First-principles data

At the r2SCAN+rVV10 with HSE06 band edges level, monolayer MoxW1−xTe2 (x = 0.5) stacked on monolayer zirconium disulfide (remark: unreliable, as it has next to no gap) shows an electron barrier from the lower sheet into the upper of 1.18 eV. According to r2SCAN+rVV10 with HSE06 band edges, Sb2Te2Se on PbI2 has an electron barrier from the lower sheet into the upper of -0.175 eV.